DFT results

At the r²SCAN+rVV10 level, SnZrSe4 (space group No. 44) shows a mass density of 5.49 g/cm³, a formation energy ΔE_cp relative to the most competing phases of 58 meV/atom and an atomisation energy per atom of 4.32 eV/atom. According to r2SCAN, Li4Mg (space group R-3m) has a mass density of 0.82 g/cm³, a formation energy ΔE_cp relative to the most competing phases of 9 meV/atom, an atomisation energy per atom of 1.62 eV/atom and a DOS at E_F of 0.39 per eV per atom. According to r²SCAN+rVV10, Al3Cu2Ba (space group No. 63) has a mass density of 5.07 g/cm³, a formation energy ΔE_cp relative to the most competing phases of -43 meV/atom, an atomisation energy per atom of 3.96 eV/atom and a DOS at E_F of 0.21 per eV per atom. At the r2SCAN level, pyrochlore neodymium hafnate shows a mass density of 8.28 g/cm³ and a formation energy ΔE_cp relative to the most competing phases of -64 meV/atom. Experiment gives it a density of 8.38 g/cm³. According to r2SCAN, AgCuSe2 (space group C2/m) has a mass density of 6.62 g/cm³, a formation energy ΔE_cp relative to the most competing phases of 13 meV/atom, an atomisation energy per atom of 3.10 eV/atom and a DOS at E_F of 0.24 per eV per atom. According to r2SCAN, Ca2TiO4 (space group Pbam) has a mass density of 3.77 g/cm³, a formation energy ΔE_cp relative to the most competing phases of 43 meV/atom and an atomisation energy per atom of 6.23 eV/atom. According to r2SCAN, Ru3Zr3SiP2 (space group No. 189) has a mass density of 7.99 g/cm³, a formation energy ΔE_cp relative to the most competing phases of -41 meV/atom, an atomisation energy per atom of 6.45 eV/atom and a DOS at E_F of 0.47 per eV per atom. At the r2SCAN level, Al7Zn5 (space group No. 25) shows a mass density of 4.63 g/cm³, a formation energy ΔE_cp relative to the most competing phases of 36 meV/atom, an atomisation energy per atom of 2.67 eV/atom and a DOS at E_F of 0.33 per eV per atom. According to r2SCAN, Li2FeI4 (space group Pnma) has a mass density of 4.23 g/cm³, a formation energy ΔE_cp relative to the most competing phases of 48 meV/atom and an atomisation energy per atom of 2.75 eV/atom. At the r2SCAN level, BaMn2P2 (space group I4/mmm) shows a mass density of 4.82 g/cm³, a formation energy ΔE_cp relative to the most competing phases of -229 meV/atom and an atomisation energy per atom of 4.11 eV/atom. At the r²SCAN+U level, FeMo7P16O56 (space group No. 2) shows a mass density of 3.39 g/cm³ and a formation energy ΔE_cp relative to the most competing phases of 8 meV/atom. According to r2SCAN, Hg4Se3S (space group No. 115) has a mass density of 7.77 g/cm³, a formation energy ΔE_cp relative to the most competing phases of 15 meV/atom, an atomisation energy per atom of 1.79 eV/atom and a DOS at E_F of 0.01 per eV per atom. At the r2SCAN level, Cu6CdO8 (space group Fm-3m) shows a mass density of 5.39 g/cm³, a formation energy ΔE_cp relative to the most competing phases of 64 meV/atom, an atomisation energy per atom of 3.90 eV/atom and a DOS at E_F of 0.25 per eV per atom. According to r2SCAN, AgV64Si31C32 (space group No. 187) has a mass density of 5.35 g/cm³, a formation energy ΔE_cp relative to the most competing phases of 50 meV/atom, an atomisation energy per atom of 5.97 eV/atom and a DOS at E_F of 0.49 per eV per atom. According to PBEsol, γ-Nb4N3 (space group I4/mmm) has a mass density of 8.41 g/cm³, a formation energy ΔE_cp relative to the most competing phases of 48 meV/atom and a DOS at E_F of 0.40 per eV per atom. Experiment gives NbN0.75 (alloy, tetragonal, I4/mmm) a density of 8.32 g/cm³ (300 K, 42.9 at.% N). At the r²SCAN+rVV10 level, NaKS2 (space group No. 194) shows a mass density of 2.01 g/cm³, a formation energy ΔE_cp relative to the most competing phases of 25 meV/atom and an atomisation energy per atom of 3.11 eV/atom. At the r2SCAN level, CdAuAg3 (space group No. 8) shows a mass density of 11.80 g/cm³, a formation energy ΔE_cp relative to the most competing phases of 1 meV/atom, an atomisation energy per atom of 2.72 eV/atom and a DOS at E_F of 0.26 per eV per atom. At the PBEsol level, IrIn8Bi8Sr7Ba8O48 (space group No. 1) shows a mass density of 7.34 g/cm³, a formation energy ΔE_cp relative to the most competing phases of 53 meV/atom and a DOS at E_F of 0.05 per eV per atom. At the r2SCAN level, In48ZnPd6Ca12 (space group No. 65) (no spin) shows a mass density of 6.84 g/cm³, an atomisation energy per atom of 2.91 eV/atom and a DOS at E_F of 0.347 per eV per atom. At the r2SCAN level, Ba3In2O6 (space group I4/mmm) shows a mass density of 6.41 g/cm³, a formation energy ΔE_cp relative to the most competing phases of -16 meV/atom and an atomisation energy per atom of 4.95 eV/atom. According to r2SCAN, Zn3Fe2 (space group No. 139) has a mass density of 7.83 g/cm³, a formation energy ΔE_cp relative to the most competing phases of 45 meV/atom, an atomisation energy per atom of 2.73 eV/atom and a DOS at E_F of 0.45 per eV per atom. At the r2SCAN level, Pd32Fe31Sb (space group No. 139) shows a mass density of 9.86 g/cm³, a formation energy ΔE_cp relative to the most competing phases of 19 meV/atom, an atomisation energy per atom of 4.47 eV/atom and a DOS at E_F of 0.56 per eV per atom. At the r²SCAN+rVV10 level, α-gallium germanium telluride shows a mass density of 5.38 g/cm³, a formation energy ΔE_cp relative to the most competing phases of -3 meV/atom and an atomisation energy per atom of 3.47 eV/atom. In experiments on it, the density is 5.46 g/cm³ (rhombohedral, calculated from lattice parameters, X-ray). According to r2SCAN, Hf7TaO16 (space group P1) has a mass density of 10.55 g/cm³, a formation energy ΔE_cp relative to the most competing phases of 54 meV/atom and an atomisation energy per atom of 7.71 eV/atom.